Computed values

crystal	case	theory	remark	passivation reaction energy (negative if exothermic) exchanging atoms with trigonal Se (Fermi level at mid-gap of amorphous InGaZnO4) [eV]	passivation reaction energy (negative if exothermic) from H2Se, releasing H2 (Fermi level at mid-gap of amorphous InGaZnO4) [eV]
V_O with added Se near the a-SiO2/a-InGaZnO4 interface (model 2)	0.5 Å deep in a-InGaZnO4, measured from interface 1	HSE06 hybrid DFT	one site in one model; includes a wider rearrangement of the stack; a lower structure may be missing; not checked against measurements	0.33	0.32